According to HSE06, GaAl2P3 (space group P3m1) has a calculated band-gap energy of 2.26 eV.
At the r²SCAN level, LaPd2In (space group R-3m) shows a softest optical mode frequency at q = 0 (negative if unstable) of 71.64 cm^-1.
According to PBEsol, Ba2ScO3F (space group No. 129) (uniaxial [001] strain of -2.4%) has a calculated lowest direct bandgap of 3.838 eV.
According to revTPSS, the Mn-Ir compound MnIr5 (space group No. 10) has a net magnetic moment μ of 0.31 μ_B/atom.